Simulation summary

DFT-PBEsol run on CuAg [P-3m1, #164] finished: E_form = 0.11 eV per atom
DFT (r2SCAN) run on CsSbTe2 [R-3m, #166] finished: E_form = -0.61 eV per atom
PET-OMAD-S (machine-learned potential) run on La4Cd3Ga [R-3m, #166] finished: E_form = -0.42 eV per atom
PET-MAD-S 1.6 (machine-learned potential) run on V3SnN [Pm-3m, #221] finished: E_form = -0.63 eV per atom